* orthorhombic In$_{3}$PAs$_{2}$(100) slab in Imm2, film thickness 8.5 Å: DFT (LDA) (remark: doubtful: it includes the strain energy of another functional's geometry) E$_{surf}$ 0.67 J/m²
* orthorhombic CdZn$_{2}$Te$_{3}$(010) slab in Imm2, film thickness 19.7 Å: vdW-DF2 (remark: doubtful: it includes the strain energy of another functional's geometry) E$_{surf}$ 0.26 J/m²
* hexagonal TaW$_{2}$MoP$_{4}$(11$\bar{2}$0) slab in P$\bar{6}$m2, film thickness 4.8 Å: HISS (remark: doubtful: it includes the strain energy of another functional's geometry) E$_{surf}$ 2.48 J/m²
* tetragonal Mg$_{4}$Zr$_{5}$(100) slab in I4/mmm, film thickness 18.8 Å: PET-OMat-S (machine-learned potential) E$_{surf}$ 1.32 J/m²
* tetragonal RhPtNi$_{2}$(110) slab in P4mm, film thickness 7.5 Å: DFT-r2SCAN (remark: doubtful: it includes the strain energy of another functional's geometry) E$_{surf}$ 2.26 J/m²
* trigonal SrYAu$_{2}$Zn$_{2}$(11$\bar{2}$0) slab in P$\bar{3}$m1, film thickness 6.8 Å: HSEsol (remark: doubtful: it includes the strain energy of another functional's geometry) E$_{surf}$ 1.13 J/m²
* Ti4ZnGeC2 in P-6m2, (11-20) surface, 7.6 Å film: DFT-r2SCAN E$_{surf}$ 2.29 J/m²
* tetragonal Ni$_{8}$P(110) slab in I4/mmm, film thickness 10.3 Å: DFT-PBEsol E$_{surf}$ 2.70 J/m²
* NaCuBrI in P3m1, (11-20) surface, 6.5 Å film: DFT-r2SCAN E$_{surf}$ 0.08 J/m²
* SmScO3 in Pnma, (100) surface, 8.6 Å film: DFT-PBEsol E$_{surf}$ 1.15 J/m²
* tetragonal TaPd$_{2}$(001) slab in I4/mmm, film thickness 4.2 Å: HSEsol (remark: doubtful: it includes the strain energy of another functional's geometry) E$_{surf}$ 2.53 J/m²
* monoclinic RuRh$_{2}$Pt$_{6}$(010) slab in C2/m, film thickness 7.7 Å: DFT-HSE06 (remark: doubtful: it includes the strain energy of another functional's geometry) E$_{surf}$ 2.32 J/m²
* K3NiO2 in P42/mnm, (100) surface, 6.0 Å film: DFT-PBEsol E$_{surf}$ 0.49 J/m²
* trigonal Nb$_{6}$CN$_{2}$(10$\bar{1}$0) slab in P$\bar{3}$1m, film thickness 4.6 Å: DFT-PBEsol E$_{surf}$ 2.85 J/m²
* tetragonal MoPt$_{3}$Cu$_{2}$(101) slab in P4/mmm, film thickness 5.3 Å: DFT-HSE06 (remark: doubtful: it includes the strain energy of another functional's geometry) E$_{surf}$ 1.95 J/m²
* orthorhombic Hf$_{3}$SiN(110) slab in Cmcm, film thickness 6.4 Å: DFT-r2SCAN E$_{surf}$ 2.36 J/m²